First-principles data

With LC-ωPBE, we obtain for monoclinic Al8P5Bi3 (No. 6) a computed band gap Eg of 4.55 eV.
With DFT (r2SCAN), we obtain for Ta4Nb4Mo (I4/mmm) a computed band gap Eg of 0.00 eV.
Calculations on the (100) face of orthorhombic yttrium cobalt aluminum carbide (YCo2AlC) (No. 63) (7.6 Å thick film) with hybrid DFT (HSE06) yield a computed band gap Eg of 0.00 eV.
Calculations on the (110) face of ceria (CeO2) (No. 225) (9.5 Å thick film) with HISS yield a computed band gap Eg of 3.78 eV. Measurements on bulk CeO2 (Fm-3m) find a band gap of 3.2 eV (bulk).
Calculations on Rb2CuAuI4Br2 (Fmmm) with hybrid DFT (HSE06) yield a computed band gap Eg of 1.40 eV.
With DFT (r2SCAN), we obtain for the (001) face of monoclinic scandium molybdenum carbide (Sc2Mo2C3) (No. 12) (15.5 Å thick film) a computed band gap Eg of 0.00 eV.
Calculations on orthorhombic Sc2HfZr3Al6 intermetallic (No. 44) with hybrid DFT (HSE06) yield a computed band gap Eg of 0.00 eV.
Calculations on the (100) surface of MgPbSe2 (C2/m) (16.2 Å film) with r²SCAN+rVV10 yield a computed band gap Eg of 1.22 eV.